| formula | space group | system | theory | V/N [A^3/atom] |
|---|---|---|---|---|
| Mg₃Zn₂CdO₆ | Pm | -1.6% [010] uniaxial strain | PBEsol | 12.5 |